Ag2AuZr in I4/mmm by DFT-r2SCAN => Debye temperature from elastic wave velocities 232.8 K
Cu2Nb in I4/mmm by DFT-HSE06 => Debye temperature from elastic wave velocities 331.1 K
BaNbO6Ta in Cm by DFT-PBEsol => Debye temperature from elastic wave velocities 353.0 K
M-yttrium niobate by PET-OMAD-S (machine-learned potential) => Debye temperature from elastic wave velocities 492.2 K
Cd2Mg2SSe3 in P3m1 by DFT-PBEsol => Debye temperature from elastic wave velocities 212.7 K
Tl3IBr2 in Immm by BEEF-vdW => Debye temperature from elastic wave velocities 92.75 K
CTa2Zn in R-3m by DFT-PBEsol => Debye temperature from elastic wave velocities 379.4 K
Al3As2InSb2 in Cm by PET-MAD-S 1.6 (machine-learned potential) => Debye temperature from elastic wave velocities 279.6 K
InSTeY in R3m by DFT-PBEsol => Debye temperature from elastic wave velocities 193.0 K
Ni2B (dinickel boride) in C2/m by DFT-PBEsol => Debye temperature from elastic wave velocities 569.3 K
AlCu2Pt in P4/mmm by DFT (LDA) => Debye temperature from elastic wave velocities 355.2 K
As2Ga6N3P in P31m by DFT-PBEsol => Debye temperature from elastic wave velocities 388.8 K
LaNiAgGa in R3m by DFT-PBEsol => Debye temperature from elastic wave velocities 230.4 K
Bi2PdPtSr2 in Pc by DFT-HSE06 => Debye temperature from elastic wave velocities 169.1 K
Al2TaZn in I-4m2 by DFT-HSE06 => Debye temperature from elastic wave velocities 446.7 K
C2SiTi in P-4m2 by BEEF-vdW => Debye temperature from elastic wave velocities 633.7 K
BaGeHIn in P3m1 by DFT-PBEsol => Debye temperature from elastic wave velocities 272.2 K
KYIn2I3Cl3 in P1 by DFT-PBEsol => Debye temperature from elastic wave velocities 104.2 K
Sr4Mn4Sn3Ge in I4mm by PET-OMat-S (machine-learned potential) (remark: not the ground state) => Debye temperature from elastic wave velocities 227.9 K
CsScTe2 in P63/mmc by BEEF-vdW => Debye temperature from elastic wave velocities 180.7 K
CsI6In2Rb in Cm by DFT-r2SCAN => Debye temperature from elastic wave velocities 60.23 K
hcp Mn in P63/mmc by DFT-PBEsol => Debye temperature from elastic wave velocities 589.1 K [experiment: Mn (I-43m): Debye temperature = 410 K (calorimetric, low-temperature limit)]
GaPt2SbZr2 in I-42d by DFT-PBEsol => Debye temperature from elastic wave velocities 301.1 K
Mg2NiRh in P4/mmm by DFT-HSE06 => Debye temperature from elastic wave velocities 437.2 K